According to transition-state theory on HSE06-D3(BJ)//r²SCAN+rVV10, the reaction Mo(CO)6 → Mo(CO)5* + CO on a-SiO₂ substrate with 4.1 Si-CH₃ sites per square nanometre (surface cell area 1.45 nm², p = 10 Pa) (remark: r2SCAN+rVV10 missed its lab check on sticking probabilities; may include the release of crowding strain; one patch of a glass that a learned potential made; the slab may have a lower form) has a log10 of the net rate per site in s⁻¹ at 150 °C, ignoring competing reactions of -8.0, a log10 of the net rate per site in s⁻¹ at 250 °C, ignoring competing reactions of -6.3, a log10 of the net rate per site in s⁻¹ at 350 °C, ignoring competing reactions of -5.1 and a log10 of the net rate per site in s⁻¹ at 450 °C, ignoring competing reactions of -4.3.